Calculated properties

| Formula | System | Method | Remark | Result |
|---|---|---|---|---|
| the gas-phase silylation SiHCl3 + SiH4 → SiH3SiHCl2 + HCl | - | CCSD(T)//ωB97X-D3(BJ) | not checked against measurements | enthalpy of the singlet transition state relative to the separated reactants at 298 K 261.2 kJ mol⁻¹ |
| gas-phase reaction Al(CH3CH(CH2)CH3)2(Me-amd) → Al(CH3CH(CH2)CH2)(Me-amd) + CH3CH(CH3)CH3 | Me-amd: N,N'-dimethylacetamidinate | ωB97M-V//PBE0-D3(BJ) | this method missed its lab check on main-group barriers | one-step enthalpy of activation, 298 K 243.3 kJ mol⁻¹ |
| gas-phase abstraction reaction of Cl atoms with Ga(CH3)3 to give Ga(CH2)(CH3)2 and HCl | - | r2SCAN-D4//ωB97X-D3(BJ) | the same calculation in ωB97M-V missed its lab check on activation energies; the saddle lies below the separated products | ΔH‡(298 K) relative to separated reactants on the doublet surface -63.8 kJ mol⁻¹ |
| the gas-phase reaction Pt(MeCp)(CH3)3 → Pt(CH3)2 + cyclo[C(CH3)CH(CH3)CHCHCH] | - | rev-vdW-DF2//PBE0-D3(BJ) | the same calculation in ωB97M-V missed its lab check on main-group barriers | one-step enthalpy of activation, 298 K 175.2 kJ mol⁻¹ |
| gas-phase oxidative addition Rh(C2H4)2(acac) + HCl → RhH(C2H4)2(acac)Cl | acac: acetylacetonate | r2SCAN-D4//ωB97X-D3(BJ) | the same calculation in ωB97M-V missed its lab check on activation energies | enthalpy of the singlet transition state relative to the separated reactants at 298 K 30.6 kJ mol⁻¹ |
| silylation channel of the gas-phase Ti(CH3)Cl3 + Si2H6 reaction leading to Ti(SiH3)Cl3 + SiH3CH3 | - | r2SCAN-D4//ωB97X-D3(BJ) | not checked against measurements; a lower saddle may exist | enthalpy of the singlet transition state relative to the separated reactants at 298 K 135.2 kJ mol⁻¹ |
| the gas-phase protolysis Rh(CH2CHCH2)3 + CH3CH(CH3)OH → Rh(CH3CH(CH3)O)(CH2CHCH2)2 + CH3CHCH2 | - | PBE0-D3(BJ)//ωB97X-D3(BJ) | the same calculation in ωB97M-V missed its lab check on activation energies; the saddle lies below the separated products | enthalpy of the singlet transition state relative to the separated reactants at 298 K 47.8 kJ mol⁻¹ |
| gas-phase reaction SiH4 + NH3 → SiH3(NH2) + H2 | - | ωB97M-V//PBE0-D3(BJ) | not checked against measurements; the barrier from the reactants' complex may be much higher | one-step activation enthalpy at 298 K relative to the separated reactants 171.7 kJ mol⁻¹; single-step Gibbs energy of the transition state relative to separated reactants at 298 K and 1 bar 209 kJ mol⁻¹; single-step Gibbs energy of the transition state relative to separated reactants at 500 K and 1 bar 235 kJ mol⁻¹; single-step Gibbs energy of the transition state relative to separated reactants at 700 K and 1 bar 260 kJ mol⁻¹ |
| gas-phase reaction CH2F2 → CHF + HF | - | r2SCAN-D4//PBE0-D3(BJ) | the same calculation in ωB97M-V missed its lab check on main-group barriers; the saddle lies below the separated products | one-step enthalpy of activation, 298 K 312.2 kJ mol⁻¹ |
| addition reaction OsO4 + HCl → OsO3(OH)Cl in the gas phase | - | ωB97M-V//ωB97X-D3(BJ) | not checked against measurements | enthalpy of the singlet transition state relative to the separated reactants at 298 K 91.4 kJ mol⁻¹ |
| gas-phase reaction SiHMe(OEt)2 + NH3 → SiH(NH2)(OEt)2 + CH4 | - | ωB97M-V//PBE0-D3(BJ) | not checked against measurements; the barrier from the reactants' complex may be much higher | one-step activation enthalpy at 298 K relative to the separated reactants 195.7 kJ mol⁻¹; single-step Gibbs energy of the transition state relative to separated reactants at 298 K and 1 bar 247 kJ mol⁻¹; single-step Gibbs energy of the transition state relative to separated reactants at 500 K and 1 bar 282 kJ mol⁻¹; single-step Gibbs energy of the transition state relative to separated reactants at 700 K and 1 bar 316 kJ mol⁻¹ |
| silylation channel of the gas-phase Sn(CH3)4 + SiH4 reaction leading to Sn(SiH3)(CH3)3 + CH4 | - | ωB97M-V//ωB97X-D3(BJ) | not checked against measurements | enthalpy of the singlet transition state relative to the separated reactants at 298 K 274.8 kJ mol⁻¹ |